Simulation summary

Ni(CH3CH(CH3)NC(CH3)NC(CH3)CH3)(iPr-amd) adsorbed on Al-terminated Ni2Al3(10-11), iPr-amd: N,N'-diisopropylacetamidinate / optB88-vdW//rev-vdW-DF2 (remark: the same calculation in rev-vdW-DF2 missed its lab check; some starts fell apart, so it may be short-lived) / energy of formation from Ni(s), CH4(g), NH3(g) and H2(g) 9.60 eV